Calculated properties

Crystal  Space group  Theory  Main component V$_{zz}$ of the EFG tensor at In [×10²¹ V/m²]  η$_Q$(In)  In quadrupolar coupling constant C$_Q$ (absolute value) [MHz]  Highest In NQR frequency [MHz]  Main component V$_{zz}$ of the EFG tensor at Al [×10²¹ V/m²]  η$_Q$(Al)
La$_2$InAl  Imm2  r2SCAN  -7.98  0.19  149  24.7  -1.55  0.11